{"compound": "NaLi3Si4O10", "space_group": "C2/m", "method": "r2SCAN+rVV10", "magnetic moment [μB per atom]": 0.0}